Calculated properties

With DFT (r2SCAN), we obtain for trigonal Cu₈Li₁₅Sn₆ in No. 147 a density of 4.76 g/cm³, a cohesive energy of 2.83 eV/atom and a states at Fermi level of 0.272 per eV per atom.
Calculations on rhombohedral AlGeSe in No. 166 with a calculation of effective masses (r2SCAN on HSE06+D3's structure, without spin-orbit coupling) yield a hole mass in the lightest direction of 0.27 mₑ, a holes' distance to the next band at their edge of 0.00 eV, an electrons' least distance to the next band, among the states near their edge of 0.26 eV and a holes' least distance to the next band, among the states near their edge of 0.00 eV.
Calculations on trigonal B₂MoRh₂ in No. 144 with r2SCAN, from the Fermi surface yield a mean plasma frequency of 1.57 eV.
Calculations on hexagonal potassium disulfide in No. 189 with r2SCAN+rVV10 (remark: without LO-TO splitting) yield a highest zone-center phonon frequency of 483 cm⁻¹.
With hybrid DFT (HSE06), we obtain for NaOCN in R3m a calculated least direct gap of 6.14 eV.
Calculations on hexagonal B₅Ba₃O₁₅Tb₃ in No. 186 with a learned potential, Reuss's bound at 300 K, on a structure that the potential relaxed and DFT didn't yield a Reuss bulk modulus at 300 K by a learned potential of 109.8 GPa.
Calculations on tetragonal Cd₂IP in No. 112 with r2SCAN with spin-orbit coupling yield a valley splitting of the valence edge in r2SCAN of 0.000 meV.
Calculations on tetragonal Ag₃BaSn in No. 107 with DFT (r2SCAN) yield a net magnetic moment of 0.0 μB per atom.
Calculations on rhombohedral CdK₂P₂Rb₂ in No. 166 with r2SCAN+rVV10 yield a net magnetic moment of 0.0 μB per atom.
With hybrid DFT (HSE06), we obtain for SrCaCdBiAs in Cmc21 a net magnetic moment of 0.0 μB per atom.
Calculations on cubic LuRh in No. 221 with r2SCAN+rVV10, for the best-conducting or the mean polarisation yield an energy of the lowest plasmon for the best-conducting or the mean polarisation of 11.76 eV.
Calculations on orthorhombic As₃CsKNi₃ in No. 38 with r2SCAN+rVV10 yield a net magnetic moment of 0.0 μB per atom.
With DFT (r2SCAN), we obtain for tetragonal GeNbTh in No. 129 a phonon-limited resistivity at 300 K along the best direction in r2SCAN of 16.35 μΩ cm, a ratio of the highest to the lowest resistivity by direction in r2SCAN of 3.56, a phonon-limited resistivity at 77 K by Ziman's formula in r2SCAN of 3.79 μΩ cm, a rise of the phonon-limited resistivity with temperature at 300 K in r2SCAN of 0.36 % per K, a Drude lifetime of the electrons at 300 K in r2SCAN of 14.5 fs and a plasma energy in r2SCAN of 3.96 eV.
Calculations on hexagonal N₂SY₂Zn in No. 194 (temperature: 300) with DFT (r2SCAN) yield a lattice thermal conductivity in its best direction at 300 K by the Boltzmann equation in r2SCAN of 19.60 W/(m K), a mean lattice thermal conductivity with one isotope of each element at 300 K by the Boltzmann equation in r2SCAN of 17.78 W/(m K), a share of the heat-carrying phonons' scattering that is by four-phonon collisions at 300 K by the Boltzmann equation in r2SCAN of 5 % and a free path beyond which half of the heat is carried at 300 K by the Boltzmann equation in r2SCAN of 65.3 nm.
With DFT (r2SCAN), we obtain for monoclinic CdMgP₂Zn in No. 10 a volume of 19 Å³ per atom.
With r2SCAN, for the best-conducting or the mean polarisation, we obtain for cubic PdSSe in No. 198 (wavelength: 633, thickness: 10) an energy of the lowest plasmon for the best-conducting or the mean polarisation of 1.71 eV.